Simulation summary

Calculations on P3121 Te(10-10) on Fm-3m BaF2(110) with r2SCAN+rVV10 with HSE06 band edges yield a valence band discontinuity ΔE$_v$ (positive if higher in the film) of 4.45 eV and a conduction band discontinuity ΔE$_c$ (positive if higher in the film) of -3.97 eV.
With r2SCAN+rVV10 with HSE06 band edges, we obtain for the tetragonal SmSF (001)/cubic ZnSe (110) heterojunction (remark: 4f levels left out) a valence band discontinuity ΔE$_v$ (positive if higher in the film) of -1.20 eV and a conduction band discontinuity ΔE$_c$ (positive if higher in the film) of -1.51 eV.
Calculations on the rhombohedral Ba$_2$BiSbO$_6$ (10$\bar{1}$1)/hexagonal AlN (10$\bar{1}$0) heterojunction with r2SCAN+rVV10 with HSE06 band edges yield a valence band discontinuity ΔE$_v$ (positive if higher in the film) of 0.761 eV and a conduction band discontinuity ΔE$_c$ (positive if higher in the film) of -2.18 eV.
Calculations on the cubic SrN$_2$O$_6$ (110)/tetragonal CuGaS$_2$ (110) heterojunction with r2SCAN+rVV10 with HSE06 band edges yield a valence band discontinuity ΔE$_v$ (positive if higher in the film) of -4.15 eV and a conduction band discontinuity ΔE$_c$ (positive if higher in the film) of -0.552 eV.